DFT results

Crystal; System; Method; Remark; Relative energy with respect to the wurtzite film [meV per formula unit]
layered hexagonal (held flat) AlN with Mg on 16.7% of the cation sites and Hf on 16.7% of the cation sites; clamped to the wurtzite phase's (0001) plane at -1% biaxial strain, one quasi-random Al32Mg8Hf8N48 cell; DFT-LDA; not checked against measurements; 291.3
Cd-doped layered hexagonal ZnO (25% of cation sites, layers held flat); in-plane lattice fixed to that of wurtzite (0001) at +1% biaxial strain, one Zn₃₆Cd₁₂O₄₈ special quasirandom structure; r²SCAN; not checked against measurements; 181.9
layered hexagonal (held flat) AlN with Y on 33.3% of the cation sites; clamped to the wurtzite phase's (0001) plane at 0% biaxial strain, one quasi-random Al32Y16N48 cell; DFT-LDA; not checked against measurements; 306.2
layered hexagonal AlN co-doped with 16.7 cat% Ca and 16.7 cat% Si, held flat; in-plane lattice fixed to that of wurtzite (0001) at +1% biaxial strain, one Al₃₂Ca₈Si₈N₄₈ special quasirandom structure; HSE06 on r2SCAN+rVV10 geometries; not checked against measurements; 425.7